{"compound": "SiMe2Cl2 adsorbed on bare cubic TaN(100), distorted", "system": "coverage 0.65 per nm², reacted: split into SiC2H6Cl (on Ta) and Cl (on Ta), 1 Si-Cl bond opened", "method": "r2SCAN+rVV10", "remark": "this method missed its lab check; the thin slab distorts; the surface is metastable, as it has a lower form; other products may be lower", "reaction energy for chemisorption from the gas, with reaction at the surface (negative = exothermic) [eV]": -3.05}
{"compound": "Zr(NEtMe)4 adsorbed on amorphous SiO2 with 4.1 OH per nm²", "system": "coverage 0.69 per nm², reacted: ZrC12H34N4 (with H2 from the surface, on O)", "method": "rev-vdW-DF2//r2SCAN+rVV10", "remark": "the same calculation in r2SCAN+rVV10 missed its lab check; one small patch, and a learned potential made the glass; the surface is metastable, as it has a lower form; other products may be lower", "reaction energy for chemisorption from the gas, with reaction at the surface (negative = exothermic) [eV]": -3.21}
{"compound": "SiH3 adsorbed on Si(100)-(2×1), with one Cl on each dimer atom", "system": "coverage 0.85 per nm², reacted: SiH3Cl (with Cl from the surface, unbound)", "method": "rev-vdW-DF2//r2SCAN+rVV10", "remark": "not checked against measurements; other products may be lower", "reaction energy for chemisorption from the gas, with reaction at the surface (negative = exothermic) [eV]": -0.77}
{"compound": "ZnMe2 adsorbed on bare W(110)", "system": "coverage 0.88 per nm², reacted: split into ZnCH3 (on W) and CH3 (on W), 1 Zn-C bond opened", "method": "r2SCAN+rVV10", "remark": "this method missed its lab check; other products may be lower", "reaction energy for chemisorption from the gas, with reaction at the surface (negative = exothermic) [eV]": -2.76}
{"compound": "O2 on the bare (001) surface of TiSi2 in the C54 structure", "system": "coverage 0.64 per nm², reacted: split into 2 × O (on Si and Ti), 1 O-O bond opened", "method": "optB88-vdW", "remark": "not checked against measurements; the thin slab distorts; the surface is metastable, as it has a lower form; other products may be lower", "reaction energy for chemisorption from the gas, with reaction at the surface (negative = exothermic) [eV]": -8.57}
{"compound": "ZnEt2 adsorbed on bare Ge(100), with buckled dimers (p(2×2))", "system": "coverage 0.78 per nm², reacted: split into ZnC2H5 (on Ge) and C2H5 (on Ge), 1 Zn-C bond opened", "method": "HSE06-D3//r2SCAN+rVV10", "remark": "the same calculation in r2SCAN+rVV10 missed its lab check; other products may be lower", "reaction energy for chemisorption from the gas, with reaction at the surface (negative = exothermic) [eV]": -2.53}
{"compound": "XeF2 adsorbed on bare amorphous InGaZnO4", "system": "coverage 0.86 per nm², reacted: split into Xe (on Zn) and 2 × F (on Ga), 2 Xe-F bonds opened", "method": "RPBE-D3//r2SCAN+rVV10", "remark": "not checked against measurements; one small patch, and a learned potential made the glass; other products may be lower", "reaction energy for chemisorption from the gas, with reaction at the surface (negative = exothermic) [eV]": -2.39}
{"compound": "dimethylaluminium chloride adsorbed on adsorbate-free Ru(10-10)", "system": "coverage 1.09 per nm², reacted: split into AlCH3 (on Ru), CH3 (on Ru) and Cl (on Ru), 1 Al-C and 1 Al-Cl bonds opened", "method": "vdW-DF2", "remark": "the same calculation in r2SCAN+rVV10 missed its lab check; counts from the monomer, though the vapour can be largely dimers; other products may be lower", "reaction energy for chemisorption from the gas, with reaction at the surface (negative = exothermic) [eV]": -2.07}
{"compound": "CF adsorbed on amorphous HfO2 with 6.7 OH per nm²", "system": "coverage 0.84 per nm², reacted: split into CO (with O from the surface, on Hf) and F (on Hf), 1 C-F bond opened", "method": "RPBE-D3//r2SCAN+rVV10", "remark": "not checked against measurements; one small patch, and a learned potential made the glass; other products may be lower", "reaction energy for chemisorption from the gas, with reaction at the surface (negative = exothermic) [eV]": -2.95}
{"compound": "RuO4 on 4H-SiC(0001) terminated by one H atom per surface Si atom", "system": "coverage 1.02 per nm², reacted: split into RuO (on C and Si) and 3 × OH (with H from the surface, on Si), 3 Ru-O bonds opened", "method": "rev-vdW-DF2//r2SCAN+rVV10", "remark": "not checked against measurements; other products may be lower", "reaction energy for chemisorption from the gas, with reaction at the surface (negative = exothermic) [eV]": -3.67}
{"compound": "CF on fluorinated α-Al2O3(0001), bridging F density 15.3 × 10¹⁴ cm⁻²", "system": "coverage 0.73 per nm², reacted: CF2 (with F from the surface, on Al)", "method": "RPBE-D3//r2SCAN+rVV10", "remark": "not checked against measurements; other products may be lower", "reaction energy for chemisorption from the gas, with reaction at the surface (negative = exothermic) [eV]": -0.07}
{"compound": "SiH3(NMe2) adsorbed on bare AlN(10-10)", "system": "coverage 1.08 per nm², reacted: split into SiC2H8N (on Al and N) and H (on Al), 1 Si-H bond opened", "method": "rev-vdW-DF2//r2SCAN+rVV10", "remark": "not checked against measurements; other products may be lower", "reaction energy for chemisorption from the gas, with reaction at the surface (negative = exothermic) [eV]": -3.69}